Calculated properties

At the GAM level, rhombohedral TiAl2Cu2 in R-3m, rhombohedral (remark: doubtful: it includes the strain energy of another functional's geometry) shows an energy relative to the composition-weighted average of TiCu4 and TiAl4 in their I4/m forms of -35.25 meV per atom.